First-principles data

## tetragonal NbW$_{3}$Si$_{8}$ [P4/mmm], Sb substitutional on Si (site 4 of 4), 1/32 substitution
r²SCAN results
density of states N(E) averaged over approximately E$_{F}$ ± 0.4 eV: 0.179 states/eV per atom

## tetragonal Sc$_{2}$NbPt$_{9}$ [P4/mmm], Lu substitutional on Sc, 1/4 substitution
PBEsol results
density of states N(E) averaged over approximately E$_{F}$ ± 0.4 eV: 0.399 states/eV per atom

## tetragonal MgAg$_{6}$Al [P4/mmm], Cd substitutional on Al, 1/4 substitution
r2SCAN+rVV10 results
density of states N(E) averaged over approximately E$_{F}$ ± 0.4 eV: 0.272 states/eV per atom

## cubic NiAgAl$_{2}$ [Fm$\bar{3}$m]
WC results
density of states N(E) averaged over approximately E$_{F}$ ± 0.4 eV: 0.264 states/eV per atom

## tetragonal FeAl$_{5}$ [I4/mcm]
PBEsol results
density of states N(E) averaged over approximately E$_{F}$ ± 0.4 eV: 0.616 states/eV per atom

## trigonal HfMoGe [P31m]
r²SCAN results
density of states N(E) averaged over approximately E$_{F}$ ± 0.4 eV: 0.827 states/eV per atom

## tetragonal CaMnFeGe$_{2}$ [I$\bar{4}$m2], neutral H in an interstitial position, supercell size: 25 atoms
r²SCAN results
density of states N(E) averaged over approximately E$_{F}$ ± 0.4 eV: 0.555 states/eV per atom
degree of spin polarisation around E$_{F}$: -15.55 %
net spin magnetic moment per cell: 29.46 μ_B
maximum local spin moment: 3.588 μ_B

## Co3CuN [Pm-3m], B substituting for N, 1 in 8
PBEsol results
density of states N(E) averaged over approximately E$_{F}$ ± 0.4 eV: 1.098 states/eV per atom
degree of spin polarisation around E$_{F}$: -53.95 %
net spin magnetic moment per cell: 30.88 μ_B
maximum local spin moment: 1.331 μ_B

## trigonal BaCaCu$_{2}$Si$_{2}$ [P$\bar{3}$m1], Bi substitutional on Si, 1/8 substitution
HSE06 results
remark: doubtful
density of states N(E) averaged over approximately E$_{F}$ ± 0.4 eV: 0.349 states/eV per atom

## trigonal Pd$_{2}$In$_{3}$ [P$\bar{3}$m1], Sb substitutional on In (11-fold site), 1/18 substitution
r²SCAN results
remark: doubtful
density of states N(E) averaged over approximately E$_{F}$ ± 0.4 eV: 0.288 states/eV per atom

## trigonal Li$_{2}$UN$_{2}$ [P$\bar{3}$m1], neutral antisite Li on the U sublattice, supercell size: 30 atoms
PBEsol results
density of states N(E) averaged over approximately E$_{F}$ ± 0.4 eV: 0.674 states/eV per atom
degree of spin polarisation around E$_{F}$: 50.07 %
net spin magnetic moment per cell: 6.779 μ_B
maximum local spin moment: 1.392 μ_B

## PdPtNiTe6 [P312]
PBEsol results
density of states N(E) averaged over approximately E$_{F}$ ± 0.4 eV: 0.473 states/eV per atom
energy relative to the composition-weighted average of Pd$_{2}$NiTe$_{6}$ and Pt$_{2}$NiTe$_{6}$ in their P$\bar{3}$1m forms: 1.188 meV/atom